{"compound": "Ce2BiO2", "space_group": "I4/mmm, no. 139", "system": "-1.5% isotropic strain within the (100) plane", "method": "PBEsol", "net magnetic moment [μB/atom]": 0.21}
{"compound": "Nb2Mo2S7Se", "space_group": "P3m1", "method": "PBE+D3(BJ)", "formation energy [eV/atom]": -1.04}
{"compound": "GaAl2B3N6", "space_group": "Cm, no. 8", "system": "-1.5% [100] uniaxial strain", "method": "SevenNet-0+D3(BJ) (machine-learned potential)", "energy relative to the unstrained cell [meV/atom]": 2.204, "uniaxial stress, positive in tension [GPa]": -5.805}
{"compound": "CSi3", "space_group": "P3m1, no. 156", "method": "r2SCAN", "volume [Å³/atom]": 14.8}
{"compound": "CdPbSeTe", "space_group": "P3m1", "method": "PBEsol", "theoretical band gap [eV]": 0.60}
{"compound": "TaWMo2P4", "space_group": "Pmm2, no. 25", "system": "+0.8% isotropic strain within the (001) plane", "method": "r2SCAN", "density of states within about 0.2 eV of the Fermi level [states/eV per atom]": 0.360, "energy relative to the unstrained cell [meV/atom]": 2.714, "mean in-plane stress, positive in tension [GPa]": 3.715}
{"compound": "PdSi", "space_group": "Pmmn", "method": "PBEsol", "density of states within about 0.2 eV of the Fermi level [states/eV per atom]": 0.247, "mean Fermi velocity [10⁵ m/s]": 7.246, "shear modulus (Hill average) [GPa]": 53.51, "Young's modulus (Hill average) [GPa]": 145.7, "Poisson's ratio (Hill average)": 0.361, "longitudinal speed of sound in a polycrystal [km/s]": 5.552}
{"compound": "CdZn5S4Se2", "space_group": "P3m1, no. 156", "system": "+0.8% [1-100] uniaxial strain", "method": "Stillinger-Weber (force field)", "energy relative to the unstrained cell [meV/atom]": 0.395, "uniaxial stress, positive in tension [GPa]": 0.741}
{"compound": "Pd2NiB3", "space_group": "Cmcm, no. 63", "system": "+3% [010] uniaxial strain", "method": "PBEsol", "density of states within about 0.4 eV of the Fermi level [states/eV per atom]": 0.306, "energy relative to the unstrained cell [meV/atom]": 4.846, "uniaxial stress, positive in tension [GPa]": 5.230}
{"compound": "fluorite-type LaH2", "system": "initial structure: fluorite", "method": "PBE+D4", "density of states within about 0.2 eV of the Fermi level [states/eV per atom]": 0.286, "mean Fermi velocity [10⁵ m/s]": 5.562}
{"compound": "cubic PbHfO3", "system": "relaxed from Pmmm", "method": "PET-MAD-S 1.6 (machine-learned potential)", "energy relative to the Pm-3m structure [meV/atom]": 0.00}
{"compound": "InP", "space_group": "R-3m", "method": "PBE+D3", "elastic constant C33 [GPa]": 139.1, "elastic constant C44 [GPa]": 25.67}